1. tetragonal Ni₄PdSc₅ in P4/mmm: SevenNet-0 (machine-learned potential) Voigt–Reuss–Hill shear modulus 19.00 GPa, Hill-averaged Young's modulus 53.80 GPa, second-order elastic constant C11 126.2 GPa, second-order elastic constant C12 90.76 GPa, second-order elastic constant C13 99.72 GPa, second-order elastic constant C33 130.0 GPa